HISS run on Pd-Sn compound PdSn, (110)-oriented slab, thickness of about 10 Å, with substitution of the outermost Sn by Pb finished: calculated Eg = 0.00 eV